Computed values

F8 Mn3 Tl2 (C2/m); r2SCAN+U; shortest Mn–F bond length: 2.10 Å; shortest Tl–F bond length: 2.62 Å
Al1 Au1 Yb1 (Pnma); r²SCAN; shortest Au–Al bond length: 2.64 Å; shortest Yb–Au bond length: 3.00 Å